Compound  System  Theory  Remark  E_seg relative to a substitutional site in bulk NiSi (negative if bound) [eV]
Cl substituting for Si at the (110) twin boundary in MnP-type NiSi  substituting for Si 1.9 Å from the boundary plane, one solute atom per 0.68 nm²  r2SCAN  not checked against measurements  -0.22